## gas-phase dissociative ionization e⁻ + AlMe2(NHMe) → AlMe(NHMe) + CH3⁺ + 2 e⁻
CCSD(T)//ωB97X-D3(BJ) results
remark: not checked against measurements
thermochemical reaction threshold ΔE(0 K): 13.38 eV

## anatase polymorph of TiO$_2$ with 1 O-site vacancy and substitution of 2 Ti by Gd per 12 formula units, minimum-energy configuration among those examined, symmetry P1, at zero applied stress
DFT-PBEsol results
remark: not checked against measurements; the anatase cell is partly reconstructed
lowest optical phonon frequency at q = 0 (35-atom cell, no non-analytic correction): 72 1/cm
frequency of the hardest optical Γ mode in the 35-atom cell with no LO-TO correction: 870 1/cm

## clean (10$\bar{1}$0) surface of AlN, F atom (in F3Si; bonded to Si, and to Al of the surface) of reacted SiF4 (split into F3Si (on Al and N) and F (on Al)), areal coverage of 1.08 per square nanometer
HSE06 ΔSCF on r²SCAN+rVV10 geometries results
remark: not checked against measurements; other products may be lower
F 1s CLS vs. Si-bonded F in gas-phase SiF$_4$: -1.71 eV

## reaction Rh(CH2CHCHCH2)(Cp)* + O* → Rh(Cp)* + CH2CHCHCH2O* on Rh(211)
rev-vdW-DF2 results
remark: this method missed its lab check; the path may rise further; a much lower path may exist; only an estimate, as no saddle converged
E$_{TS}$ − E$_{IS}$, with the reactants adsorbed separately as the initial state: 1.76 eV

## P-doped silica glass (PSG, atomic P/Si = 1/8, Si$_{32}$P$_4$O$_{74}$ supercell), reaction P-O + HF → P-F + H-O of one molecule with one P-O bond, single site chosen for a low-energy product: bond length 1.59 Å, P under attack with 4 O neighbors, departing O with 2 P neighbors and a bond angle of 132°
r²SCAN+rVV10 results
remark: this method missed its lab check on reaction energies; the glass is a bond-switching model
reaction free energy ΔG (T = 25 °C, p = 1 bar for each gas): -0.23 eV
reaction free energy ΔG (T = 400 °C, p = 1 bar for each gas): 0.36 eV
reaction free energy ΔG (T = 900 °C, p = 1 bar for each gas): 1.13 eV

## hydroxylated monoclinic HfO$_2$($\bar{1}$11) surface (2.3 terminal OH/nm², 2.3 bridging OH/nm²), Cl atom (in Cl3Ti; bonded to Ti, and to Hf of the surface; one of 2 alike) of the adsorbed product of the step O-H* + TiCl4 → O-TiCl3* + HCl, areal coverage of 0.76 per square nanometer
HSE06 ΔSCF on r²SCAN+rVV10 geometries results
remark: its lab check passed, but had no case like this; the product may have lower forms
binding energy E$_b$ of the chlorine 2p3/2 level with respect to the vacuum level of the surface without adsorbates (calibrated to one measured line): 203.98 eV

## gas-phase reaction Sc2Cl6 → 2 ScCl3
optB88-vdW//PBE0-D3(BJ) results
remark: not checked against measurements
reaction enthalpy for dissociation at 298 K: 193.1 kJ/mol

## tetragonal (P42/nmc) HfO2 with Gd on 12.5% of the cation sites, Ti on 6.25% of the cation sites and compensating vacancies on 3.12% of the O sites, stress-free, one quasi-random Hf26Gd4Ti2O62 cell
r²SCAN+rVV10 results
remark: the tetragonal cell is distorted, and is tetragonal only on average; nearer to cubic than to tetragonal
average Z*$_{Born}$(Gd): 4.05 e
average Z*$_{Born}$(Hf): 5.20 e
average Z*$_{Born}$(Ti): 4.91 e
average Z*$_{Born}$(O): -2.60 e

## antiparallel bilayer of HfS2 on H-MoTe2 midway between AbA BaC and AbA CbA stacking, site order bottom to top, uppercase = anion, coherently strained layers
HSE06-D3(BJ) on r²SCAN+rVV10 geometries results
remark: not checked against measurements; sensitive to the layer spacing, which this method didn't relax
energy relative to AbA BaC stacking: 17.34 meV per unit cell

## β-trisilicon tetranitride in No. 176, substitutional S on the N site, N site at Wyckoff 2c (3-fold axis), q = +1, without phonon–carrier scattering, defect density 1e20 cm⁻³, orientational average
PBEsol (partly with r²SCAN force constants) + T-matrix and Boltzmann transport results
remark: the same calculation in r2SCAN missed its lab check on dopants that give free carriers; the defect's scattering is probably a little low; this method makes the pure crystal's conductivity far too high; a defect's relative effect may be much too large
lattice thermal conductivity reduction at 300 K: 39 %

## 5-layer stack of BN in Ab Bc Ab Bc Ab stacking, atomic planes listed from the bottom, A/B/C for anions and a/b/c for cations
HSE06 on r²SCAN+rVV10 geometries results
remark: not checked against measurements
K-point valence band edge referenced to the upper vacuum level: -6.621 eV
projected weight of the highest-energy valence band state on layer 1 from the bottom: 47 %
projected weight of the highest-energy valence band state on layer 2 from the bottom: 0.00 %
projected weight of the highest-energy valence band state on layer 3 from the bottom: 5 %
projected weight of the highest-energy valence band state on layer 4 from the bottom: 0.00 %
projected weight of the highest-energy valence band state on layer 5 from the bottom: 47 %

## Pt monomer on Ta(110)
DFT-PBEsol results
remark: the same calculation in r2SCAN+rVV10 missed its lab check on barriers
lowest hopping diffusion barrier: 0.671 eV